CH₂NH₂ on the Ru/Si-terminated CsCl-type RuSi(110) surface by r²SCAN+rVV10//rev-vdW-DF2 (remark: the same calculation in rev-vdW-DF2 missed its lab check) => energy of formation from CH₄(g), NH₃(g) and H₂(g) 0.74 eV
Mo(CO)₂(NO) adsorbate on Mo(110) by rev-vdW-DF2 (remark: this method missed its lab check; some starts fell apart, so it may be short-lived) => ΔEf (vs. Mo(s), CH₄(g), H₂O(g), NH₃(g), H₂(g)) 2.33 eV
TaNI₄ adsorbed on the N-terminated (101̄1) surface of ε-TaN by rev-vdW-DF2 (remark: this method missed its lab check) => formation energy referenced to solid Ta and gas-phase HI, NH₃ and H₂ -8.92 eV
Rh(CF3C(O)CC(CF3)O) adsorbed on Rh(211) by r²SCAN+rVV10//rev-vdW-DF2 (remark: the same calculation in rev-vdW-DF2 missed its lab check; the slab's lower magnetic state isn't used) => ΔEf (vs. Rh(s), H₂O(g), CH₄(g), HF(g), H₂(g)) 9.43 eV
CH₂CHC adsorbate on Ru(101̄5) by rev-vdW-DF2 (remark: this method missed its lab check) => formation energy with CH₄(g) and H₂(g) as reference states 1.70 eV
interstitial oxygen near the SiO₂/Si(110) heterointerface, 0.3 Å into the Si from interface 1, bonded to 3 Si at charge +2, bonded to 2 Si at charge 0, Fermi level at the VBM of Si, against O2 molecules by HISS (remark: one site in one model; not checked against measurements) => E^f (q = 0) -4.23 eV
Hf(N(CH3)2) adsorbed on Si-terminated HfSi(210) (axes b < c < a) by rev-vdW-DF2 (remark: this method missed its lab check) => formation energy referenced to solid Hf and gas-phase CH₄, NH₃ and H₂ 1.38 eV
Mo(N(CH₃)₂)3 adsorbed on the Si-terminated Mo₃Si(110) surface by optB88-vdW//rev-vdW-DF2 (remark: the same calculation in rev-vdW-DF2 missed its lab check) => formation energy referenced to solid Mo and gas-phase CH₄, NH₃ and H₂ 3.45 eV
CHCHCHCHC(C)O adsorbed on Ir(211) by r²SCAN+rVV10//rev-vdW-DF2 (remark: the same calculation in rev-vdW-DF2 missed its lab check) => energy of formation from CH₄(g), H₂O(g) and H₂(g) 5.85 eV
interstitial O in non-crystalline InGaZnO₄, at a site where it rests at charge 0 as a peroxide ion, with O bonded to Ga at 1.96 Å, Zn at 2.07 Å, In at 2.38 Å, and O bonded to Ga at 2.05 Å, Ga at 2.12 Å, In at 2.38 Å, Fermi level at the conduction band minimum, against ½O2 by HISS (remark: a learned potential made the glass; not checked against measurements, and a related check on crystals missed; a single hole may be bound too weakly; one site in one model; includes a lasting rearrangement of the glass) => defect formation energy E^f[X^q] for q = -1 -0.29 eV
Al/Rh-terminated RhAl(110) with adsorbed Rh(PF₃)₂ by rev-vdW-DF2 (remark: this method missed its lab check) => formation energy referenced to solid Rh and gas-phase HF, PH₃ and H₂ -5.35 eV
CH₃C(CH₂)N adsorbed on the Si-terminated (101̄1) surface of hexagonal MoSi₂ by rev-vdW-DF2 (remark: this method missed its lab check) => energy of formation from CH₄(g), NH₃(g) and H₂(g) 2.02 eV
F_O defect in a-In-Ga-Zn-O with a cation ratio of In:Ga:Zn = 5:1:3, averaged over sites, Fermi level at EC, chemical potentials from ½F₂ and ½O₂ by DD-PBE0 (remark: a learned potential made the glass; not checked against measurements; some sites trap no further electrons; some of its traps are shallow in r2SCAN, and may ionise in a larger cell) => defect formation energy E^f[X^q] for q = -1 0.58 eV
SiH2 adsorbed on Si-terminated PtSi(011) (axes b < a < c) by r²SCAN+rVV10//rev-vdW-DF2 (remark: the same calculation in rev-vdW-DF2 missed its lab check) => formation energy with SiH₄(g) and H₂(g) as reference states -0.64 eV
N_O defect in a-In-Ga-Zn-O with a cation ratio of In:Ga:Zn = 2:1:1, relative to half a molecule each of N₂ and O₂, electron chemical potential at the CBM, O site with original nearest neighbours Zn at 1.91, 1.95 Å and In at 2.18, 2.28 Å by DFT (r2SCAN) (remark: a learned potential made the glass; not checked against measurements, and a related check on crystals missed; one site in one model) => defect formation energy E^f[X^q] for q = +1 5.62 eV, defect formation energy E^f[X^q] for q = -1 4.20 eV
CF₃C(O)₂CHC(O)CF₂O adsorbate on Cu(111) by r²SCAN+rVV10//rev-vdW-DF2 (remark: the same calculation in rev-vdW-DF2 missed its lab check) => formation energy ΔEf with respect to gaseous H₂O, CH₄, HF and H₂ 10.23 eV
CH3NC(CH3)(O)NCH2 adsorbed on Co(0001) by optB88-vdW//rev-vdW-DF2 (remark: the same calculation in rev-vdW-DF2 missed its lab check) => formation energy ΔEf with respect to gaseous CH₄, NH₃, H₂O and H₂ 4.44 eV
N_O defect in a-In-Ga-Zn-O with a cation ratio of In:Ga:Zn = 3:2:1, fourfold-coordinated O site, originally 1.91 Å from Ga, 2.17 and 2.21 Å from two In, 2.24 Å from Zn, Fermi level at the bottom of the conduction band, ½N₂ and ½O₂ as references by HSE06 (relaxed in HSE06) (remark: a learned potential made the glass; not checked against measurements, and a related check on crystals missed; one site in one model) => defect formation energy E^f[X^q] for q = +1 5.80 eV, defect formation energy E^f[X^q] for q = 0 4.73 eV, defect formation energy E^f[X^q] for q = -1 3.78 eV
CH3C(CH)OH adsorbed on Al-terminated RuAl(100) by RPBE//rev-vdW-DF2 (remark: the same calculation in rev-vdW-DF2 missed its lab check; some starts fell apart, so it may be short-lived) => energy of formation from CH₄(g), H₂O(g) and H₂(g) 3.51 eV
Ni(CH3CH(CH3)NCHCNCH(CH3)CH3)(iPr-dad) adsorbed on Si-terminated NiSi2(111), iPr-dad: 1,4-diisopropyl-1,4-diazabutadiene by optB88-vdW//rev-vdW-DF2 (remark: the same calculation in rev-vdW-DF2 missed its lab check) => formation energy referenced to solid Ni and gas-phase CH₄, NH₃ and H₂ 12.13 eV
Al/Ir-terminated IrAl(110) with adsorbed CH₃CH₂CH₂C by r²SCAN+rVV10//rev-vdW-DF2 (remark: the same calculation in rev-vdW-DF2 missed its lab check) => formation energy with CH₄(g) and H₂(g) as reference states 3.03 eV
F interstitial in an amorphous In-Zn mixed oxide (In:Zn = 1:2 by moles of metal), site where it relaxes to a fluoride ion in the -1 charge state, d(F–Zn) = 1.98, 2.10, 2.24 Å, EF = EC, μ_F = ½E(F₂) by DFT (r2SCAN) (remark: a learned potential made the glass; not checked against measurements; one site in one model; includes a lasting rearrangement of the glass) => defect formation energy E^f[X^q] for q = -1 -2.54 eV
MoO₂(HCl)N adsorbed on the Mo/N-terminated (001) surface of β-Mo₂N by RPBE//rev-vdW-DF2 (remark: the same calculation in rev-vdW-DF2 missed its lab check; some starts fell apart, so it may be short-lived) => ΔEf (vs. Mo(s), HCl(g), NH₃(g), H₂O(g), H₂(g)) -1.01 eV
F_O defect in a-Ga-Zn-O (Ga/Zn = 1/5), O site originally coordinated by Ga (1.87 Å) and three Zn (2.02, 2.03, 2.12 Å), EF at the CBM, referenced to ½F₂ and ½O₂ by DD-PBE0 (remark: a learned potential made the glass; not checked against measurements; one site in one model; the ion has left its site, so it's more like an interstitial near a neutral vacancy) => defect formation energy E^f[X^q] for q = -1 -0.12 eV
Pt(MeCp) adsorbed on Pt(111) by rev-vdW-DF2 (remark: this method missed its lab check) => formation energy, ΔE_form, using solid Pt, CH₄ gas and H₂ gas as references 5.35 eV
Co(cyclo[CCHCHCHCH])Cp adsorbed on Al/Co-terminated CoAl(110) by RPBE//rev-vdW-DF2 (remark: the same calculation in rev-vdW-DF2 missed its lab check; may include the slab's own magnetism) => formation energy, ΔE_form, using solid Co, CH₄ gas and H₂ gas as references 12.82 eV
H interstitial in an amorphous In-Zn mixed oxide (In:Zn = 1:5 by moles of metal), mean over 17 sites with 3 Zn around the hydroxyl's O, Fermi level at the conduction band minimum, against ½H2 by hybrid DFT (HSE06) (remark: a learned potential made the glass; not checked against measurements) => defect formation energy E^f[X^q] for q = +1 -0.84 eV
cyclo[CCHCHCHCH] adsorbed on Ni/Si-terminated NiSi(010) (axes b < a < c) by RPBE//rev-vdW-DF2 (remark: the same calculation in rev-vdW-DF2 missed its lab check) => formation energy with CH₄(g) and H₂(g) as reference states 6.47 eV
Cl_O defect in a-Ga-Zn-O (Ga/Zn = 2/1), for EF at the conduction band minimum and ½Cl₂ and ½O₂ reservoirs, at the oxygen site formerly bound to gallium at 1.86, 1.92 and 2.02 Å by DD-PBE0 (remark: a learned potential made the glass; not checked against measurements; one site in one model) => defect formation energy E^f[X^q] for q = +1 2.94 eV, defect formation energy E^f[X^q] for q = -1 1.96 eV
F_O defect in a-In-Ga-Zn-O with a cation ratio of In:Ga:Zn = 1:3:6, O site originally coordinated by Ga (1.87 Å) and three Zn (1.97, 2.05, 2.05 Å), EF at the CBM, referenced to ½F₂ and ½O₂ by DD-PBE0 (remark: a learned potential made the glass; not checked against measurements; one site in one model; includes a lasting rearrangement of the glass) => defect formation energy E^f[X^q] for q = +1 -0.18 eV
Cu(CF3C(O)CC(CF3)O)(cod) adsorbed on Al-terminated θ-CuAl2(001), cod: 1,5-cyclooctadiene by rev-vdW-DF2 (remark: this method missed its lab check; some starts fell apart, so it may be short-lived) => ΔEf (vs. Cu(s), CH₄(g), H₂O(g), HF(g), H₂(g)) 15.10 eV
interstitial O in a non-crystalline In-Ga-Zn mixed oxide (In:Ga:Zn = 1:4:1 by moles of metal), averaged over sites, EF = CBM, ½O₂ reference by HSE06 (relaxed in HSE06) (remark: a learned potential made the glass; not checked against measurements, and a related check on crystals missed) => defect formation energy E^f[X^q] for q = 0 0.90 eV, defect formation energy E^f[X^q] for q = -1 -0.02 eV, defect formation energy E^f[X^q] for q = -2 -1.75 eV